Simulation summary

- CrB-type LaGa in Cmcm: r2SCAN meta-GGA net magnetization 0.04 μ_B/atom
- YKCs2Cl6 in Fm-3m, No. 225: GGA-PBE net magnetization 0.00 μ_B/atom
- ReRuO6 in R-3, No. 148: r2SCAN meta-GGA net magnetization 0.00 μ_B/atom
- AgRb3C4 in R-3m, No. 166: r2SCAN meta-GGA net magnetization 0.00 μ_B/atom